First-principles data

Within optB86b-vdW, a two-dimensional crystal of ordered Sn0.5Ge0.5Se (space group P21/m, no. 11) (1 layer) is found to have a calculated E_gap of 1.2 eV.
Within DFT-PBEsol, ordered In0.8Al0.2P0.8Sb0.2 (space group Cm, no. 8) is found to have a calculated E_gap of 0.0 eV.
Within hybrid DFT (HSE06), the (10-10) surface of Ti3Cu4Si2 (space group P-62m) (15.7 Å film) is found to have a calculated E_gap of 0.0 eV.
Within hybrid DFT (HSE06), the (10-10) surface of Pt2ZnGe2 (space group P-3m1) (11.2 Å film) is found to have a calculated E_gap of 0.0 eV.
The (010) surface of CrPd2Au6 (space group C2/m) (6.0 Å film) was studied in hybrid DFT (HSE06) (remark: not the ground state), where its calculated E_gap equals 0.0 eV.
Rb2ScSbTe4 (space group P2/m) was studied in BLYP, where its calculated E_gap equals 1.2 eV.
Within SG4, a film, in (001) orientation, of strontium nitride fluoride (about 13 Å thick, with Cl for the outermost F) is found to have a calculated E_gap of 1.3 eV.
A sheet of ScHfTe4 (space group P2/m) (2 layers) was studied in HSE06+D3(BJ), where its calculated E_gap equals 0.0 eV.
MnRuIrGe (space group F-43m, no. 216) was studied in r²SCAN+rVV10, where its calculated E_gap equals 0.0 eV.
The (100) surface of Ca2PtO4 (space group Pbam) (11.4 Å film) was studied in hybrid DFT (HSE06), where its calculated E_gap equals 1.6 eV.
Within DFT-PBEsol, ordered CsK0.5Rb0.5Te0.5Se2.5 (space group Cm, no. 8) is found to have a calculated E_gap of 0.8 eV.
The (110) surface of Na2LiRhH6 (space group Fm-3m) (7.6 Å film) was studied in hybrid DFT (HSE06), where its calculated E_gap equals 3.8 eV.
Within hybrid DFT (HSE06), Cs2CaZn2Se3S (space group Cm, no. 8) is found to have a calculated E_gap of 2.9 eV.
The (100) face of BaTiRhP2 (space group I-4m2, no. 119) (3.9 Å film) was studied in DFT-PBEsol, where its calculated E_gap equals 0.0 eV.
Within HISS, the (110) face of Ta5Mn4Fe (space group P4/mmm, no. 123) (8.6 Å film) is found to have a calculated E_gap of 0.0 eV.
The (100) face of Sc5SiSe4 (space group I4/m, no. 87) (17.1 Å film) was studied in HSEsol, where its calculated E_gap equals 0.0 eV.
FeCuSbAsO6 (space group R3) was studied in HSEsol (remark: doubtful: the gap is so narrow that the bands may be crossed or inverted), where its calculated E_gap equals 0.1 eV.
Within HSE12, the (110) face of WCr (space group Pm-3m, no. 221) (4.2 Å film) is found to have a calculated E_gap of 0.0 eV.
Sc7Ga5Ge6O30 (space group P1) was studied in DFT (r2SCAN), where its calculated E_gap equals 4.0 eV.
Within HSEsol, the (101) face of Pt2AgZn2 (space group P4/mbm, no. 127) (10.5 Å film) is found to have a calculated E_gap of 0.0 eV.
Within DFT-PBEsol, Co3Ni2Ag (space group P-6m2) is found to have a calculated E_gap of 0.0 eV.
Within DFT (r2SCAN), Nb6Mo5Co (space group Immm, no. 71) is found to have a calculated E_gap of 0.0 eV.
A film, in (110) orientation, of radium telluride (about 13 Å thick, with Ba for the outermost Ra) was studied in HSE03, where its calculated E_gap equals 1.8 eV.
The (10-10) surface of Sc4Rh2AuCu (space group R-3m) (5.3 Å film) was studied in DFT-PBEsol, where its calculated E_gap equals 0.0 eV.
A two-dimensional crystal of NbMoS2Se2 (space group C2/m, no. 12) (2 layers) was studied in vdW-DF-cx, where its calculated E_gap equals 0.0 eV.
The (110) face of ReO3-type calcium zirconium hexafluoride (12.0 Å film) was studied in hybrid DFT (HSE06), where its calculated E_gap equals 8.0 eV.
Within HISS, CsTeSe3 (space group P21/c) is found to have a calculated E_gap of 1.8 eV.
Within r²SCAN+D3(BJ), Y2CI2 (space group P-3m1, no. 164) is found to have a calculated E_gap of 0.8 eV.
Within hybrid DFT (HSE06), the (100) face of SrLa2S2F4 (space group I4/mmm, no. 139) (6.0 Å film) is found to have a calculated E_gap of 2.4 eV.
The (11-20) face of ordered ZrSb0.5P0.5 (space group P63/mmc, no. 194) (7.6 Å film) was studied in DFT-PBEsol, where its calculated E_gap equals 0.0 eV.
Within DFT-PBEsol, the (10-10) face of MnSn (space group P6/mmm, no. 191) (16.9 Å film) is found to have a calculated E_gap of 0.0 eV.
Mg4RhAu2Ag (space group R-3m, no. 166) was studied in hybrid DFT (HSE06), where its calculated E_gap equals 0.0 eV.